Computed values

Compound	Symmetry	Case	Method	Result
Ga2Al2P3Sb	Pm	B substituting for Ga (next to 3 P and 1 Sb), 1 in 8	PBE0	calculated widest gap near the Fermi level 1.639 eV; calculated gap between filled and empty levels 1.639 eV
VGaO2	R-3m	(11-20) surface, 5.5 Å thick film	PBEsol+DMFT	calculated band gap 0.00 eV